First-principles data

1. trigonal hafnium ditelluride (space group P-3m1): DFT (LDA) DOS within ~0.2 eV of E<sub>F</sub> 0.314 states/eV per atom, average v<sub>F</sub> 5.561 10⁵ m/s
2. ZrHfSiGeTe<sub>8</sub>, two-dimensional structure, -1% uniaxial strain along a shortest lattice vector: HSE06@PBE theoretical E<sub>g</sub> 1.30 eV